Calculated properties

According to r2SCAN+rVV10, BaScMgBi2 [I-4m2] has a logarithmic derivative of the magnetic moment with respect to volume of 1.64 and an inverse volume compressibility of 37.7 GPa.
At the r²SCAN level, Ga2Nb2Sc [P4/mbm, No. 127] shows a logarithmic derivative of the magnetic moment with respect to volume of 1.51 and an inverse volume compressibility of 139 GPa.
According to r²SCAN, Ru2NiSc6 [Fmmm, No. 69] has a logarithmic derivative of the magnetic moment with respect to volume of -2.89 and an inverse volume compressibility of 72.7 GPa.
At the r2SCAN+rVV10 level, Ba4AsSe3 [Pm-3m, No. 221] shows a logarithmic derivative of the magnetic moment with respect to volume of 0.03 and an inverse volume compressibility of 38.8 GPa.